Calculated properties

crystal; space group; case; theory; calculated band gap E_g [eV]
rhombohedral TlYSe₂; R-3m; -; HSE06+D3; 1.61
triclinic GdZr₇O₁₅F; P1; -; HSE06; 5.32
triclinic CoSn₃O₇; P-1; -; r²SCAN; 0.16
orthorhombic In₃Al₃SiS₈; P222; spin-unpolarized; r²SCAN+rVV10; 0.74